| Crystal | Symmetry | Theory | Result |
|---|---|---|---|
| BaCo2Sn2O7 | C2/m | HSE06 | theoretical smallest direct band-gap energy E_g,dir 2.23 eV; theoretical E_gap with SO coupling 2.21 eV |
| BaMg2Bi2 | Fddd | HSE06 | theoretical smallest direct band-gap energy E_g,dir 0.76 eV; theoretical E_gap with SO coupling 0.20 eV; theoretical minimum direct band gap with spin-orbit coupling 0.20 eV |
| Cr2Fe3Si3O12 | Cc | HSE06 | theoretical smallest direct band-gap energy E_g,dir 3.77 eV |
| sodium bismuth indium oxide Na2BiInO4 | P2/m | HSE06 | theoretical smallest direct band-gap energy E_g,dir 3.26 eV; theoretical E_gap with SO coupling 2.54 eV; theoretical minimum direct band gap with spin-orbit coupling 2.98 eV |
| PbBeCrF6 | P1 | r²SCAN+U | theoretical smallest direct band-gap energy E_g,dir 2.58 eV; theoretical E_gap with SO coupling 2.22 eV |
| sodium lead aluminum fluoride NaPbAlF6 | P-31c | HSE06 | theoretical smallest direct band-gap energy E_g,dir 6.70 eV; theoretical E_gap with SO coupling 6.09 eV; theoretical minimum direct band gap with spin-orbit coupling 6.11 eV |
| BiFeF6 | R-3 | HSE06 | theoretical smallest direct band-gap energy E_g,dir 4.24 eV; theoretical E_gap with SO coupling 4.11 eV |
| SrOsTeO6 | P312 | HSE06 | theoretical smallest direct band-gap energy E_g,dir 0.41 eV |
| sodium beryllium indium fluoride NaBe2InF8 | C2/m | HSE06 | theoretical smallest direct band-gap energy E_g,dir 6.91 eV; theoretical E_gap with SO coupling 6.89 eV |
| MgCoO2H2Cl2 | P3m1 | HSE06 | theoretical smallest direct band-gap energy E_g,dir 4.79 eV |
| silver cobalt fluoride AgCoF3 | C2/m | HSE06 | theoretical smallest direct band-gap energy E_g,dir 2.76 eV |
| thallium calcium fluoride Tl2Ca3F8 | C2/m | r²SCAN+rVV10 | theoretical smallest direct band-gap energy E_g,dir 5.17 eV; theoretical E_gap with SO coupling 4.80 eV |